ωB97M-V//ωB97X-D3(BJ) run on gaseous MoO2Cl2(thf), name: dichlorodioxo(tetrahydrofuran)molybdenum finished: O(2p) character of the hole left by vertical ionisation = 61 %, H(1s) character of the hole left by vertical ionisation = 16 %, C(2p) character of the hole left by vertical ionisation = 10 %, Cl(3p) character of the hole left by vertical ionisation = 10 %, r.m.s. radius of the orbital that loses an electron on vertical ionisation = 1.8 Å